Formula, Symmetry, Method, Remark, Mixing energy relative to LiH3O2 and LiH3S2 in the C2/m structure [meV/atom]
Li2H6SO3, Amm2, SevenNet-0+D3(BJ) (machine-learned potential), doubtful: the cell and its end members may not have kept one structure, 10.94